DFT results

r2SCAN on HSE06 geometries run on diamond (carbon), Au on a lattice site, charge +1, spin 1, about C3v symmetry, nucleus: C with 4 C at 1.49 to 1.57 Å, 2.6 Å from the atom with the most spin, mean of 6 alike (remark: in a test radical the isotropic part was over 25% off the all-electron value) finished: isotropic ¹³C hyperfine coupling constant = -5.57 MHz, ¹³C anisotropic hyperfine parameter b (A∥ = a + 2b) = 0.83 MHz
PBEsol on HSE06 geometries run on 4H-SiC in P63mc, C on Si's site next to F on C's site, 4H polytype, charge +2, spin 1/2, on the hexagonal site of Si and the quasi-cubic site of C, about Cs symmetry, nucleus: C with 1 C at 1.57 Å and 3 Si at 1.92 to 1.97 Å, 1.57 Å from the atom with the most spin finished: isotropic ¹³C hyperfine coupling constant = -14.4 MHz, ¹³C anisotropic hyperfine parameter b (A∥ = a + 2b) = -1.17 MHz, Voronoi atomic spin population ρ = 0.017 electrons